## fcc Ir (Fm-3m), Mg on Ir's site next to a vacancy of Ir, in the lowest form on its migration path
r²SCAN results
remark: the same calculation in PBEsol missed its lab check
lowest principal value of the elastic dipole (positive if it expands the crystal): -11.8 eV
middle principal value of the elastic dipole (positive if it expands the crystal): -9.6 eV
highest principal value of the elastic dipole (positive if it expands the crystal): -6.8 eV

## a-SiO2 with a surface OH coverage of 4.1 per nm², reaction O-[C5H13O2Si]* + HfI4 → O-HfI3* + [C5H13O2Si]I at a full inhibitor layer of trimethoxy(propyl)silane (bound by Si(nPr)(OMe)3 + H* → SiC5H13O2* + CH4O; 2.8 per nm²), less one molecule per cell,, slab cell with a surface area of 1.45 nm²
optB88-vdW//r2SCAN+rVV10 results
remark: not checked against measurements; one patch of a glass that a learned potential made; the slab has a lower form
transition-state energy (relative to the separated reactants): 0.65 eV
activation barrier (from the adsorbed state): 2.06 eV
reaction energy (from the separated reactants to the adsorbed products): -0.48 eV
reaction energy (from the separated reactants to the separated products): 0.56 eV

## As-site-doped InAs (F-43m) with 5.6×10²⁰ Si atoms per cm³ (3.12% of that sublattice), neutral dopant repeated periodically, cell clamped at the dopant-free r2SCAN+rVV10 lattice, SO coupling ignored
r²SCAN results
remark: not checked against measurements
dopant scattering potential for holes (rms matrix element times cell volume, between states 0.52 Å⁻¹ apart and 0.24 eV from the band edge): 69 eV Å³

## aqueous-phase HF attack cleaving the B–O linkage of a B(OH)2-OSi(OH)3 cluster representing borosilicate glass, 1 M etchant, 3 more waters treated explicitly, associative channel
ωB97M-V/C-PCM//B3LYP-D4 results
remark: this method missed its lab check
Gibbs energy barrier at 25 °C (largest rise from the reactants or any minimum reached first): 50.1 kJ/mol
log10 of the Eyring rate per bond in s⁻¹ (25 °C, 1 mol/L of etchant): 4.0

## N on O's site in amorphous In2O3, at an O site originally bonded to In at 2.02 Å, In at 2.10 Å, In at 2.16 Å, Fermi level at the conduction band minimum, against ½N2 and ½O2
r²SCAN results
remark: a learned potential made the glass; not checked against measurements, and a related check on crystals missed; a single hole may be bound too weakly; one site in one model
formation energy (charge 0): 4.54 eV

## amorphous MoO3 surface bearing 4.1 OH groups per square nanometer, a model of the native oxide on Mo metal, tricarbonyl(1,3-cyclohexadiene)ruthenium adsorbed, slab cell with a surface area of 1.46 nm²
transition-state theory on optB88-vdW//r2SCAN+rVV10 results
remark: not checked against measurements; an electron probably moves on adsorption; one patch of a glass that a learned potential made
Arrhenius activation energy of molecular desorption (250 °C): 1.11 eV
log10 of the rate constant of molecular desorption in s⁻¹ (150 °C): 4.9
log10 of the rate constant of molecular desorption in s⁻¹ (250 °C): 7.4
log10 of the rate constant of molecular desorption in s⁻¹ (350 °C): 9.1
log10 of the rate constant of molecular desorption in s⁻¹ (450 °C): 10.4

## the reactant complex of the gas-phase abstraction Al(CH3CH(CH3)O)(CH3)2 + CH3 → Al(CH3CH(CH3)O)(CH2)(CH3) + CH4, doublet
PW6B95-D3(BJ)//ωB97X-D3(BJ) results
remark: not checked against measurements
enthalpy at 298 K relative to the separated reactants: -28.2 kJ/mol

## gas-phase reaction WF6 + cyclo[OSiH2OSiH2] → W(OSiH2OSiH2F)F5, second reactant: a molecular model of a siloxane ring of two Si; surface modeled: silica
ωB97X-D3(BJ) results
reaction entropy at 298 K and 1 bar: -107.7 J/(mol K)
zero-point contribution to the reaction enthalpy: 3.6 kJ/mol

## a-InGaZnO4 obtained at a quenching rate of 270 K ps⁻¹, Zn atom (bonded to 4 O; 3.04 Å from the defect) at interstitial H (charge -1; as H on metal; nearest metals In at 1.7 Å, Zn at 3.0 Å, Ga at 3.2 Å, Zn at 3.4 Å and Zn at 3.5 Å)
r²SCAN results
remark: such values missed their lab check; a learned potential made the glass; usually not the lowest form at this charge
quadrupole coupling C_Q of ⁶⁷Zn: -19.8 MHz
field-gradient asymmetry η: 0.76

## Zn/Zr co-substituted wurtzite AlN with cation-site fractions of 8.33% Zn and 8.33% Zr, (0001) growth plane, -3% biaxial strain, one quasi-random Al40Zn4Zr4N48 simulation cell, free of domain walls
r2SCAN+rVV10 results
remark: not checked against measurements
piezoelectric constant e33: 1.23 C/m²
piezoelectric constant e31: -0.84 C/m²
piezoelectric constant e15: -0.59 C/m²
piezoelectric constant e31,f of a clamped film: -1.22 C/m²

## the aqueous reaction H2O + SiH3(GeH3) → H2 + GeH2(OH)(SiH3), undissociated molecules at 1 mol/L in pure water, no explicit solvent
ωB97M-V/SMD//B3LYP-D4 results
remark: checked against only a few measurements
Gibbs energy of reaction at 25 °C: 6.1 kJ/mol
electronic energy of reaction: 19.5 kJ/mol

## Ca5Pd6Ge6 (Im-3m), r2SCAN structure
HSE06 results
ballistic conductance per area (across the (001) plane): 0.350 ×10¹⁵ S/m²
ballistic conductance per area (across the (110) plane): 0.357 ×10¹⁵ S/m²
ballistic conductance per area (across the (111) plane): 0.325 ×10¹⁵ S/m²